First-principles data

| crystal | system | theory | remark | result |
|---|---|---|---|---|
| a-InGaO (In:Ga = 3:1) | In atom (bonded to 5 O; 3.83 Å from the defect) at an O vacancy (charge +2; the missing O was bonded to 3 In and 1 Ga; nearest metals Ga at 2.0 Å, In at 2.3 Å, In at 2.7 Å, In at 2.8 Å and In at 3.1 Å) | LAK on r²SCAN geometries | such values missed their lab check, which had only other elements; a learned potential made the glass | indium-115 quadrupolar coupling C_Q -266 MHz |
| a-InZnO (In:Zn = 5:1) | In atom (bonded to 5 O and 1 H; to 6 O without the defect; 2.27 Å from the defect) at interstitial H (charge -1; as H on metal; nearest metals In at 1.8 Å, In at 2.3 Å, In at 2.4 Å, In at 3.6 Å and In at 3.7 Å) | r2SCAN | such values missed their lab check, which had only other elements; a learned potential made the glass; usually not the lowest form at this charge; includes a lasting rearrangement of the glass; the sign means little, as η is near 1 | indium-115 quadrupolar coupling C_Q 155 MHz; asymmetry ηQ of the quadrupole coupling tensor 0.99 |
| a-InGaO (In:Ga = 2:1) | In atom (bonded to 7 O; to 6 O without the defect; 2.94 Å from the defect) at interstitial H (charge -1; as a hydroxyl; nearest metals In at 2.6 Å, In at 2.6 Å, Ga at 2.8 Å, Ga at 2.9 Å and In at 2.9 Å) | LAK on r²SCAN geometries | such values missed their lab check, which had only other elements; a learned potential made the glass; it may ionize in a larger cell; metals trap two of the electrons, and in HSE06 such forms are almost never as stable as charge +1; includes a lasting rearrangement of the glass | indium-115 quadrupolar coupling C_Q -152 MHz |
| a-InZnO (In:Zn = 2:1) | In atom (bonded to 6 O; 3.08 Å from the defect) at an O vacancy holding one H (charge -1; as H on metal; the missing O was bonded to 3 In; nearest metals In at 1.9 Å, In at 2.0 Å, In at 2.7 Å, Zn at 3.0 Å and Zn at 3.1 Å) | r2SCAN | such values missed their lab check, which had only other elements; a learned potential made the glass; it may ionize in a larger cell; metals trap two of the electrons, and in HSE06 such forms are almost never as stable as charge +1 | indium-115 quadrupolar coupling C_Q -224 MHz; asymmetry ηQ of the quadrupole coupling tensor 0.67 |
| amorphous indium gallium zinc oxide with an atomic ratio of In:Ga:Zn = 10:1:1 | In atom (bonded to 5 O; 3.52 Å from the defect) at an O vacancy holding one H (charge -1; as H on metal; the missing O was bonded to 2 In and 1 Ga; nearest metals In at 1.6 Å, In at 2.1 Å, Ga at 2.4 Å, Zn at 3.6 Å and In at 3.9 Å) | r2SCAN | such values missed their lab check, which had only other elements; a learned potential made the glass; it may ionize in a larger cell; metals trap two of the electrons, and in HSE06 such forms are almost never as stable as charge +1 | indium-115 quadrupolar coupling C_Q 288 MHz; asymmetry ηQ of the quadrupole coupling tensor 0.85 |
| amorphous In-Ga-Zn oxide (In:Ga:Zn = 3:2:1) | In atom (bonded to 6 O; 3.54 Å from the defect) at interstitial H (charge -1; as a hydroxyl; nearest metals Ga at 2.3 Å, Ga at 2.5 Å, In at 2.6 Å, In at 3.1 Å and In at 3.2 Å) | LAK on r²SCAN geometries | such values missed their lab check, which had only other elements; a learned potential made the glass; metals trap two of the electrons, and in HSE06 such forms are almost never as stable as charge +1; includes a lasting rearrangement of the glass | indium-115 quadrupolar coupling C_Q -193 MHz |